Computed values

## amorphous SiC:H with a hydrogen content of 42 at.% (simulation cell Si₄₀C₄₄H₆₀), reaction Si-C + HBr → Si-Br + H-C of one molecule with one Si-C bond, at a representative 1.92 Å Si–C bond, with the attacked Si coordinated by 4 C, and the leaving C by 2 H and 2 Si at 103°, 109° and 120° to that bond
PBE0-D3(BJ) on r2SCAN+rVV10 geometries results
remark: not checked against measurements; the glass is a bond-switching model
encounter complex energy relative to the infinitely separated molecule and glass: 2.74 eV

## amorphous Si₄₄O₆₆ (SiOₓ, x = 1.5), reaction Si-O + H2 → Si-H + H-O of one molecule with one Si-O bond, at one 1.65 Å bond picked for a low product, with the attacked Si bonded to 2 O and 2 Si, and the leaving O to 2 Si at an angle of 153° to the bond
r2SCAN on r2SCAN+rVV10 geometries results
remark: not checked against measurements; the glass is a bond-switching model
encounter complex energy relative to the infinitely separated molecule and glass: 0.13 eV

## non-crystalline GeSe₂, reaction Se-Se + CH3OH → Se-OCH3 + H-Se of one molecule with one Se-Se bond, d(Se–Se) = 2.34 Å for a single typical bond, attacked Se: 1 Se, 1 Ge, leaving Se: 1 Se, 1 Ge, 98° to the bond
r2SCAN on r2SCAN+rVV10 geometries results
remark: not checked against measurements; a learned potential made the glass; counted from a lower form of the glass
encounter complex energy relative to the infinitely separated molecule and glass: -0.21 eV

## non-crystalline Hf₂Si₂O₅N₂, reaction Hf-N + H2 → Hf-H + H-N of one molecule with one Hf-N bond, r(Hf–N) = 2.01 Å, one bond selected for low E_TS, attacked Hf CN = 3 (O) + 2 (N), leaving N CN = 4 (Hf), θ(Hf–N–Hf) = 96°/103°/151° to this bond
r2SCAN on r2SCAN+rVV10 geometries results
remark: not checked against measurements; a learned potential made the glass; the search is unsure in glasses with a metal
encounter complex energy relative to the infinitely separated molecule and glass: 0.20 eV

## non-crystalline WO₃, reaction W-O + H2O → W-OH + H-O of one molecule with one W-O bond, scission of a representative 1.83 Å bond, with 6 O around the attacked tungsten and 2 W subtending 112° at the leaving oxygen
r2SCAN+rVV10 results
remark: not checked against measurements; a learned potential made the glass; other bonds change too; its cells are open ones, with large voids; the search is unsure in glasses with a metal
encounter complex energy relative to the infinitely separated molecule and glass: -1.28 eV

## non-crystalline Si₂N₂O, reaction Si-O + H2S → Si-SH + H-O of one molecule with one Si-O bond, at a typical Si–O–Si linkage of 114°, breaking bond 1.64 Å, target Si bonded to 1 O and 3 N, leaving O to 2 Si
rev-vdW-DF2 on r2SCAN+rVV10 geometries results
remark: not checked against measurements; a learned potential made the glass; other bonds change too
encounter complex energy relative to the infinitely separated molecule and glass: 1.54 eV

## hydrogenated amorphous silicon carbonitride (SiCN:H) with 21% H (modelled as Si46N32C26H28), reaction Si-H + H2 → Si-H + H2 of one molecule with one Si-H bond, at one 1.46 Å bond picked for a low product, with the attacked Si bonded to 1 H, 2 N and 1 C, and the leaving H to 1 Si
r2SCAN+rVV10 results
remark: not checked against measurements; the glass is a bond-switching model; this glass's gap and easiest reactions may be those of defects
encounter complex energy relative to the infinitely separated molecule and glass: -0.15 eV

## non-crystalline SrTiO₃, reaction Ti-O + NH3 → Ti-NH2 + H-O of one molecule with one Ti-O bond, one representative 1.78 Å bond forming angles of 99°, 108° and 133° at O, with 4 O ligands on the attacked Ti and 1 Ti and 3 Sr on the leaving O
r2SCAN+rVV10 results
remark: not checked against measurements; a learned potential made the glass; other bonds change too; the search is unsure in glasses with a metal
encounter complex energy relative to the infinitely separated molecule and glass: 0.25 eV